Within PBE0-D3(BJ)//ωB97X-D3(BJ), the gas-phase ion-pair formation e⁻ + SiPh(OMe) → Si(OMe)⁺ + Ph⁻ + e⁻ (remark: not checked against measurements) is found to have a thermochemical threshold at 0 K of 9.01 eV. Within B2GP-PLYP-D3(BJ)//ωB97X-D3(BJ), the dissociation of an isolated PtCl₂ molecule into PtCl and Cl⁻ upon capture of a free electron (remark: not checked against measurements) is found to have a thermochemical threshold at 0 K of -0.02 eV. Within B2GP-PLYP-D3(BJ)//ωB97X-D3(BJ), the gas-phase dissociative ionization e⁻ + Fe(CO)4(SMe2) → Fe(CO)4 + Me2S⁺ + 2 e⁻ (remark: not checked against measurements; the double hybrid and the other functionals disagree; a ground state's spin is unsure; spin-contaminated) is found to have a thermochemical threshold at 0 K of 11.35 eV. Within B2GP-PLYP-D3(BJ)//ωB97X-D3(BJ), the OsO₂F⁻ + F dissociation channel of electron attachment to an isolated OsO₂F₂ molecule (remark: not checked against measurements) is found to have a thermochemical threshold at 0 K of 0.94 eV. the gas-phase dissociative electron attachment e⁻ + GaMe2(iBu) → GaMe(iBu) + CH3⁻ was studied in B2GP-PLYP-D3(BJ)//ωB97X-D3(BJ) (remark: not checked against measurements), where its thermochemical threshold at 0 K equals 3.22 eV. the polar dissociation of an isolated MoOFCl molecule to MoOCl⁺ and F⁻ by electron impact was studied in B2GP-PLYP-D3(BJ)//ωB97X-D3(BJ) (remark: not checked against measurements), where its thermochemical threshold at 0 K equals 10.49 eV. dissociative electron capture by gaseous BH₃(OH₂) to form atomic hydrogen and BH₂(OH₂)⁻ (a loose cluster of fragments) was studied in B2GP-PLYP-D3(BJ)//ωB97X-D3(BJ) (remark: not checked against measurements), where its thermochemical threshold at 0 K equals 0.76 eV. Within ωB97M-V//ωB97X-D3(BJ), the gas-phase dissociative electron attachment e⁻ + SnEt2Cl → SnEt2 + Cl⁻ (remark: not checked against measurements) is found to have a thermochemical threshold at 0 K of -0.49 eV. the dissociation of an isolated ZrH₂Cl molecule into ZrHCl and H⁻ upon capture of a free electron was studied in CCSD(T)//ωB97X-D3(BJ) (remark: not checked against measurements; a structure keeps a stray imaginary mode), where its thermochemical threshold at 0 K equals 2.45 eV. Within PBE0-D3(BJ)//ωB97X-D3(BJ), the electron-impact fragmentation of ZrCl₄(CO) gas into the anion ZrCl₄⁻ and the cation CO⁺ (remark: not checked against measurements) is found to have a thermochemical threshold at 0 K of 12.67 eV. Within ωB97M-V//ωB97X-D3(BJ), the gas-phase dissociative electron attachment e⁻ + HfCl2Br2 → HfClBr2 + Cl⁻ (remark: not checked against measurements) is found to have a thermochemical threshold at 0 K of 1.63 eV. the gas-phase dissociative electron attachment e⁻ + LiBr → Li + Br⁻ was studied in B2GP-PLYP-D3(BJ)//ωB97X-D3(BJ) (remark: not checked against measurements), where its thermochemical threshold at 0 K equals 0.89 eV.